DFT results

Q: What does rev-vdW-DF2 give for Co(acac)3 adsorbed on Si-terminated CoSi2(111) precovered with 4.0 CH3 per nm² (1.49 nm² cell, acac: acetylacetonate)?
A: The adsorbate net charge from Bader charge analysis is -0.05 e, the work function change upon adsorption, ΔΦ is -0.15 eV and the highest harmonic wavenumber of the adsorbate is 3114 cm-1.

Q: What does rev-vdW-DF2 give for CO adsorbed on O-precovered Ir(211) with 5.5 O atoms per nm² (A = 1.09 nm²)?
A: The adsorbate net charge from Bader charge analysis is -0.06 e, the work function change upon adsorption, ΔΦ is 0.15 eV and the highest harmonic wavenumber of the adsorbate is 2032 cm-1.

Task: estimate the rev-vdW-DF2 result for I(ads) on Mo<sub>3</sub>Si(110) (Si termination, Br precoverage 7.4 nm⁻²) (A = 1.35 nm²) (remark: the layer rearranges into a higher form than its reference, and a lower one may exist).
Answer: adsorbate net charge from Bader charge analysis -0.27 e, work function change upon adsorption, ΔΦ -0.05 eV and highest harmonic wavenumber of the adsorbate 126 cm-1

Task: estimate the r2SCAN+rVV10 result for TaCl<sub>5</sub> on an unpassivated rutile TiO<sub>2</sub>(110) surface (non-dissociative adsorption, θ = 0.87 nm⁻²) (remark: at best metastable, as a reacted form is lower in r2SCAN+rVV10).
Answer: Q<sub>Bader</sub>(adsorbate), net 0.05 e and ΔE<sub>vac</sub> on adsorption -0.80 eV

Task: estimate the r2SCAN+rVV10 result for Ta(NMe2)5 adsorbed on hydroxylated β-Ga2O3(010), with 5.8 terminal OH and 5.8 bridging OH per nm² (coverage 0.73 per nm², intact).
Answer: Q<sub>Bader</sub>(adsorbate), net 0.07 e and ΔE<sub>vac</sub> on adsorption -0.50 eV

Q: What does rev-vdW-DF2 give for CHOH adsorbed on Mo(110) precovered with 1.7 (CH3)3CN per nm² (1.75 nm² cell)?
A: The adsorbate net charge from Bader charge analysis is -0.79 e, the work function change upon adsorption, ΔΦ is -0.09 eV and the highest harmonic wavenumber of the adsorbate is 3474 cm-1.

Task: estimate the rev-vdW-DF2 result for Ru(Me-amd)2(CO)2 adsorbed on Ru(0001) precovered with 23.9 B per nm² (1.59 nm² cell, Me-amd: N,N'-dimethylacetamidinate) (remark: the surface itself rearranges; the search may have missed a lower arrangement of the layer).
Answer: adsorbate net charge from Bader charge analysis -1.35 e, work function change upon adsorption, ΔΦ -1.19 eV and highest harmonic wavenumber of the adsorbate 3050 cm-1

Q: What does rev-vdW-DF2 give for Rh(CH3C(O)CHC(CH2)O)(acac) adsorbed on Rh(100) (acac: acetylacetonate)?
A: The adsorbate net charge from Bader charge analysis is -0.50 e, the ΔΦ upon adsorption (1 adsorbate per 1.82 nm²) is -0.75 eV and the highest harmonic wavenumber of the adsorbate is 3063 cm-1.

Q: What does rev-vdW-DF2 give for an Al(CH<sub>3</sub>)<sub>2</sub> adsorbate on Al-terminated Al<sub>3</sub>Ti(110) bearing 6.4 I atoms nm⁻² (A = 1.4 nm²) (remark: an adsorbed state may be short-lived; the layer has a lower arrangement that the search missed)?
A: The adsorbate net charge from Bader charge analysis is 0.74 e, the work function change upon adsorption, ΔΦ is -0.16 eV and the highest harmonic wavenumber of the adsorbate is 3027 cm-1.

Q: What does rev-vdW-DF2 give for a Si<sub>2</sub>H<sub>6</sub> adsorbate on Si-terminated NbSi<sub>2</sub>(10-12) bearing 16.3 F atoms nm⁻² (A = 1.53 nm²) (remark: the surface itself rearranges; it may split as it lands; the layer has a lower arrangement that the search missed; may include a further rebuilding of the surface)?
A: The adsorbate net charge from Bader charge analysis is 0.04 e, the work function change upon adsorption, ΔΦ is -0.03 eV and the highest harmonic wavenumber of the adsorbate is 2168 cm-1.

Task: estimate the rev-vdW-DF2 result for SiCH3 adsorbed on Si-terminated RhSi(011) (MnP type, axes b < a < c) carrying 13.9 preadsorbed F per nm² (periodic surface cell of 1.58 square nanometres) (remark: the surface itself rearranges; the layer rearranges into a lower form than its reference; an adsorbed state may be short-lived; the search may have missed a lower arrangement of the layer; may include a further rebuilding of the surface; the layer is metastable).
Answer: adsorbate net charge from Bader charge analysis 0.85 e, work function change upon adsorption, ΔΦ -0.12 eV and highest harmonic wavenumber of the adsorbate 3057 cm-1

Q: What does rev-vdW-DF2 give for the Ni(CH<sub>2</sub>CHCH<sub>2</sub>)<sub>2</sub> adsorbate on the silicon-terminated (111) face of NiSi<sub>2</sub> already covered by 15.6 additional silicon atoms per square nanometer (A = 1.15 nm²)?
A: The adsorbate net charge from Bader charge analysis is -1.34 e, the work function change upon adsorption, ΔΦ is -0.74 eV and the highest harmonic wavenumber of the adsorbate is 3108 cm-1.

Q: What does rev-vdW-DF2 give for Al(CH3CH(CH2)CH3)3Cl adsorbed on Al/Cu-terminated η2-CuAl(001) (axes b < c < a)?
A: The adsorbate net charge from Bader charge analysis is -0.96 e, the ΔΦ upon adsorption (1 adsorbate per 1.48 nm²) is 0.20 eV and the highest harmonic wavenumber of the adsorbate is 3002 cm-1.

Task: estimate the rev-vdW-DF2 result for CH<sub>3</sub>CCHC(CH<sub>2</sub>)O adspecies on the Al termination of NiAl(100).
Answer: adsorbate net charge from Bader charge analysis -2.98 e, ΔΦ upon adsorption (1 adsorbate per 1.0 nm²) -0.29 eV and highest harmonic wavenumber of the adsorbate 3048 cm-1

Task: estimate the rev-vdW-DF2 result for CH<sub>3</sub> on aluminum-terminated γ-TiAl(110) with a pre-existing chlorine coverage of 8.8 atoms per nm² (A = 1.37 nm²) (remark: the surface itself rearranges; the layer has a lower arrangement that the search missed; the search may have missed a lower arrangement of the layer; may include a further rebuilding of the surface; the layer is metastable).
Answer: adsorbate net charge from Bader charge analysis -0.68 e, work function change upon adsorption, ΔΦ -0.43 eV and highest harmonic wavenumber of the adsorbate 3037 cm-1

Task: estimate the rev-vdW-DF2 result for RuCp2 adsorbed on Al-terminated RuAl(100) precovered with 3.1 CH3CH(CH2)CH3 per nm² (A = 1.61 nm²).
Answer: adsorbate net charge from Bader charge analysis -0.05 e, work function change upon adsorption, ΔΦ -0.24 eV and highest harmonic wavenumber of the adsorbate 3159 cm-1